Computed values

* MgO (Fm-3m), B on O's site, charge +3, B relaxed off the site, like an interstitial beside a vacancy, no free-carrier scattering, 1e20 defects/cm³: HSE06 (partly with r²SCAN force constants) + T-matrix and Boltzmann transport (remark: the same calculation in r2SCAN missed its lab check on dopants that give free carriers; the defect's scattering is probably a little low) lattice thermal conductivity at 300 K (with only the defect's force-constant change) 35.2 W/(m K)
* clean Si(001)-2x1, rebonded SB-stepped, reaction Si2H6(g) → Si2H5* + H* (dissociative adsorption) at two neighbouring rebonded atoms at a step's foot (bare Si and bare Si), 4.73 nm² supercell: transition-state theory on rev-vdW-DF2//r²SCAN+rVV10 (remark: r2SCAN+rVV10 missed its lab check on barriers; other bonds change too; the steps were kept buckled, though a level form with spins is lower in some methods) log10 of the rate constant of crossing the barrier in s⁻¹ (from the adsorbed state, 400 °C) 10.8, log10 of the rate constant of crossing the barrier in s⁻¹ (from the adsorbed state, 600 °C) 11.1, log10 of the rate constant of crossing the barrier in s⁻¹ (from the adsorbed state, 800 °C) 11.3, log10 of the rate constant of crossing the barrier in s⁻¹ (from the adsorbed state, 1000 °C) 11.4
* F adsorbed on Al(111), 2.0 F/nm², most stable site: rev-vdW-DF2 (remark: has an imaginary mode, so a lower structure may lie near) imaginary vibrational frequency of F in the fixed host (lowest of three modes) 119 cm⁻¹, imaginary vibrational frequency of F in the fixed host (middle of three modes) 77 cm⁻¹, vibrational frequency of F in the fixed host (highest of three modes) 560 cm⁻¹
* reaction CH3NC(CH3)NCH* + O* → CH3NC(CH3)NC* + OH* on the Ru(0001) surface: r²SCAN+rVV10//rev-vdW-DF2 (remark: not checked against measurements) reaction energy (each species adsorbed separately) 0.58 eV
* amorphous InGaZnO4 with one O atom replaced by N, EF at the CB minimum, chemical potentials set to half the N2 and O2 energies, oxygen site previously 1.89 Å from Ga, 2.02 Å from Zn and 2.18 Å from In: HISS (remark: a learned potential made the glass; not checked against measurements, and a related check on crystals missed; a single hole may be bound too weakly; one site in one model) formation energy (charge 0) 4.53 eV
* amorphous SiO2 (low density), reaction Si-O + HF → Si-F + H-O of one molecule with one Si-O bond, mean of representative bonds, n = 3: r²SCAN on r²SCAN+rVV10 geometries (remark: barely checked against measurements; the glass is a bond-switching model; probably about 0.2 eV too low, to judge by coupled cluster on molecules; at some sites the attacked bond doesn't fully break) transition-state energy (relative to the free gas and the empty glass) 1.04 eV, activation barrier (from the molecule's lowest state beside the bond) 1.24 eV
* 3C-SiC (F-43m), Pb on C's site: DD-RSH-CAM (remark: spin-orbit coupling matters here, and is left out) transition level above valence band (+3/+2) 0.52 eV, transition level below conduction band (+3/+2) 1.93 eV, transition level above valence band (+2/+1) 0.84 eV, transition level below conduction band (+2/+1) 1.60 eV, transition level above valence band (+1/0) 1.28 eV, transition level below conduction band (+1/0) 1.17 eV
* amorphous indium zinc oxide with an atomic In:Zn ratio of 5:1, O atom (bonded to 4 In; 2.66 Å from the defect) at an O vacancy holding two H (charge +2; as one H on metal and a hydroxyl; the missing O was bonded to 3 In; nearest metals In at 2.1 Å, In at 2.1 Å, In at 2.3 Å, In at 3.4 Å and In at 3.6 Å): HSE06 on r²SCAN geometries (remark: such values missed their lab check; a learned potential made the glass; includes a lasting rearrangement of the glass) quadrupole coupling C_Q of ¹⁷O -2.00 MHz